Computed values

With PET-OMat-S (machine-learned potential), we obtain for LiScSn2O6 in R3 (under uniaxial strain of +1.2% in the [0001] direction) (remark: without LO-TO splitting) a highest Γ-point phonon frequency of 641 cm^-1.

With PET-OMAD-S (machine-learned potential), we obtain for BeCdSeTe in I2_12_12_1 (remark: without LO-TO splitting) a highest Γ-point phonon frequency of 470 cm^-1.